* dried amorphous SiO2, with strained, exposed Si and 1.4 free OH per nm², reaction O-H* + AlMe3 → O-AlMe2* + CH4 (first ligand exchange), 1.45 nm² cell: ωB97M-V//r²SCAN+rVV10 (remark: r2SCAN+rVV10 missed its lab check on barriers; one patch of a glass that a learned potential made) activation energy from the adsorbed state 0.52 eV, apparent barrier referenced to separated reactants -0.52 eV, backward barrier from the adsorbed products 1.92 eV
* Ge(100)-(2×1) bearing one H and one SH per dimer, with the SH groups lined up along one side of the row, etch step (*Ge)2(*GeH)Ge(SH) + H2O(g) + H2O(g) → (*Ge)2(*GeH)Ge(OH) + H2O(g) + H2S(g) (H2O replacing SH, with a second H2O as the proton's relay), at a site where one Ge atom starts bonded to S at 2.26, Ge at 2.45, Ge at 2.46, Ge at 2.50 Å, 1.28 nm² cell: r²SCAN+rVV10 (remark: this method missed its lab check on barriers) activation energy from the adsorbed state 1.32 eV, energy of the TS referenced to the separated reactants 0.25 eV, backward barrier from the adsorbed product state 0.07 eV, overall activation barrier including product desorption (maximum energy increase from any state to a subsequent one) 1.53 eV
* β-Si3N4(0001) with 6.0 F and 6.0 NH per nm², etch step (*N)SiF3 + H2O(g) → *NH + SiF3(OH)(g) (H2O breaking the last Si-N back bond; once the site has reacted with 2 HF), 1.50 nm² cell: r²SCAN+rVV10 (remark: this method missed its lab check on barriers) activation energy from the adsorbed state 1.41 eV, ΔE‡ measured from the separated reactants 0.92 eV, backward barrier from the surface-bound products 1.66 eV
* Si(110) with a monolayer of H (one on each outermost Si atom), etch step (*Si)(*SiH)2Si• + CH3Cl(g) → (*Si)(*SiH)2SiCl + CH3(g) (the dangling bond taking Cl from CH3Cl), 1.25 nm² cell: HSE06-D3(BJ)//r²SCAN+rVV10 with a ωB97M-V cluster correction (remark: r2SCAN+rVV10 missed its lab check on barriers; semilocal DFT tends to lower or remove radicals' barriers) activation energy from the adsorbed state 0.56 eV, ΔE‡ measured from the separated reactants 0.34 eV, backward barrier from the surface-bound products 1.00 eV, overall E<sub>a</sub> (max. rise from any state to a later one, incl. desorption) 0.56 eV
* Ge-terminated Si(001)-2×1, otherwise clean, reaction CH2CH(CH3)2* → H* + CH2C(CH3)2(g) (β-hydride elimination; the group's β H atom goes to a surface Ge atom that is two bonds from its site) at the two atoms of one dimer (Ge-CH2CH(CH3)2 and Ge-H), 2.36 nm² cell: RPBE//r²SCAN+rVV10 (remark: not checked against measurements; a state with two lone dangling bonds may have a lower, spin-polarized form) E<sub>a</sub> 1.37 eV, backward activation energy from the adsorbed product complex 0.43 eV, overall E<sub>a</sub> (max. rise from any state to a later state, incl. desorption) 1.37 eV
* AlN(10-10), with one NH2 on each top Al and one H on each top N, reaction N-H* + N-Al(NH2)2* → (N)2Al(NH2)* + NH3 (condensation; following N-H* + AlMe3 → N-AlMe2* + CH4 and then N-AlMe2* + NH3 → N-AlMe(NH2)* + CH4 and then N-AlMe(NH2)* + NH3 → N-Al(NH2)2* + CH4; the grafted Al is bonded to one N and one NH2 of the surface), 0.93 nm² cell: RPBE//r²SCAN+rVV10 (remark: not checked against measurements; may be largely strain) E<sub>a</sub> 0.49 eV, backward activation energy from the adsorbed product complex 0.22 eV
* amorphous ZnSnO3, reaction Sn-O + H2 → Sn-H + H-O of one molecule with one Sn-O bond, at the bond with the lowest transition state found: r²SCAN on r²SCAN+rVV10 geometries (remark: barely checked against measurements; a learned potential made the glass; probably about 0.2 eV too low, to judge by coupled cluster on molecules; the search is unsure in glasses with a metal; reducing the cations instead may be far more favourable; the molecule may have easier ways to react; the attacked bond doesn't fully break; a higher saddle may lie on the way) energy barrier relative to the most stable pre-reaction complex at the bond 0.46 eV
* hydroxylated monoclinic ZrO2(-111), with 4.5 bridging OH per nm², reaction O-Zr(OMe)3* + H2O → O-Zr(OH)(OMe)2* + MeOH (co-reactant's ligand exchange; following O-H* + Zr(OMe)4 → O-Zr(OMe)3* + MeOH; the grafted Zr is bonded to two O of the surface), 1.33 nm² cell: RPBE//r²SCAN+rVV10 (remark: r2SCAN+rVV10 missed its lab check on barriers; a higher saddle may lie on the way; the barrier may be largely the molecule's release from another site) activation energy from the adsorbed state 0.81 eV, E(TS) − E(separated reactants) 0.33 eV, backward activation energy from the adsorbed product complex 0.29 eV, overall E<sub>a</sub> (max. rise from any state to a later state, incl. desorption) 0.81 eV
* clean α-Al<sub>2</sub>O<sub>3</sub>(0001) surface, etch step CF3I(g) → CF3 (on 1 O) + I (on 1 Al), with the surface's O-Al and O-Al formed (CF3I breaking its C-I bond), 1.37 nm² cell: r²SCAN+rVV10 (remark: not checked against measurements; the saddle may be that of another motion) activation energy from the adsorbed state 1.96 eV, ΔE‡ measured from the separated reactants 1.30 eV, E<sub>a</sub>,rev 2.97 eV